DFT results

formula & symmetry & method & K$_0$ [GPa] \\
\hline
La2NiTiO6 & P21/c & r2SCAN+U+rVV10 & 174 \\